Formula & Symmetry & System & Functional & Remark & Result \\
\hline
Ag & Fm-3m & Si on Ag's site & r2SCAN & the same calculation in PBEsol missed its lab check & isotropic elastic dipole (positive for lattice expansion) -1.8 eV \\
Co & Fm3̄m, #225 & substitutional Sc atom & RPBE & this method missed its lab check & isotropic elastic dipole (positive for lattice expansion) 9.9 eV \\
Si-I & - & substitutional Hf atom, energetically preferred configuration in each charge state & HSE06 & - & diagonal component of the isotropic elastic dipole tensor, P11 = P22 = P33 (charge state 0, positive for lattice expansion) 9.3 eV \\
face-centered cubic Au & - & substitutional Ni atom & PBEsol & this method missed its lab check & isotropic elastic dipole (positive for lattice expansion) -6.5 eV \\
L12 ScAl₃ & - & W on the Sc site & RPBE & not checked against measurements & isotropic elastic dipole (positive for lattice expansion) -5.5 eV \\
cubic BAs & F-43m & vacancy of B, in its lowest form at each charge & r2SCAN & the spin is unsure; not checked against measurements & diagonal component of the isotropic elastic dipole tensor, P11 = P22 = P33 (charge state 0, positive for lattice expansion) -0.4 eV \\
zinc-blende GaAs & - & Ga vacancy, energetically preferred configuration in each charge state & r2SCAN & - & elastic dipole P at charge -3, Fermi level at the valence band maximum, with Pij = P δij (positive for expansion of the host) -6.0 eV \\
cubic ZrN & - & Y on the Zr site & r2SCAN & not checked against measurements & isotropic elastic dipole (positive for lattice expansion) 6.7 eV \\
zinc-blende SiC & - & Cu on the Si site, energetically preferred configuration in each charge state & HSE06 & not checked against measurements & diagonal component of the isotropic elastic dipole tensor, P11 = P22 = P33 (charge state 0, positive for lattice expansion) 4.9 eV \\
diamond-cubic Ge & - & K in an interstitial position, in the lowest-energy configuration along its migration path & PBEsol & the same calculation in r2SCAN missed its lab check & elastic dipole P at charge +1, Fermi level at the valence band maximum, with Pij = P δij (positive for expansion of the host) 13.2 eV \\
bcc Mo & - & substitutional vanadium atom & r2SCAN & the same calculation in PBEsol missed its lab check & isotropic elastic dipole (positive for lattice expansion) -4.1 eV \\
cubic TiC & - & Fe on the Ti site & RPBE & not checked against measurements & isotropic elastic dipole (positive for lattice expansion) -5.3 eV \\